We ran r2SCAN on CuGa$_3$P$_2$Se$_2$ (space group P$\bar{4}$m2) (temperature: 600, carriers: holes, doping: 19) and found that its mobility of holes at 600 K by AMSET along the second-best axis is 24 cm²/(V s), its share of polar phonons in the pure crystal's scattering of holes at 600 K is 91 %, its rate at which polar phonons scatter holes in the pure crystal at 600 K is 85.1 per ps, its mobility with 10¹⁹ holes per cm³ at 600 K by AMSET is 14 cm²/(V s), its conductivity with 10¹⁹ holes per cm³ at 600 K by AMSET is 22 S/cm and its peak power factor with holes at 600 K by AMSET along the best axis is 38.6 μW/(cm K²).

When RuTeSe (space group P2$_1$3) (temperature: 600, carriers: holes, doping: 19) is calculated with r2SCAN, the mobility of holes at 600 K by AMSET along the second-best axis is 7 cm²/(V s), the share of polar phonons in the pure crystal's scattering of holes at 600 K is 93 %, the rate at which polar phonons scatter holes in the pure crystal at 600 K is 57.1 per ps, the mobility with 10¹⁹ holes per cm³ at 600 K by AMSET is 5 cm²/(V s), the conductivity with 10¹⁹ holes per cm³ at 600 K by AMSET is 8 S/cm and the holes' deformation potential is 0.5 eV.

We ran r2SCAN on stannum indium sulfide (space group R3m) (temperature: 600, carriers: holes, doping: 19) and found that its mobility of holes at 600 K by AMSET along the second-best axis is 1 cm²/(V s), its share of polar phonons in the pure crystal's scattering of holes at 600 K is 84 %, its rate at which polar phonons scatter holes in the pure crystal at 600 K is 383.1 per ps, its mobility with 10¹⁹ holes per cm³ at 600 K by AMSET is 1 cm²/(V s), its conductivity with 10¹⁹ holes per cm³ at 600 K by AMSET is 2 S/cm and its peak power factor with holes at 600 K by AMSET along the best axis is 7.8 μW/(cm K²).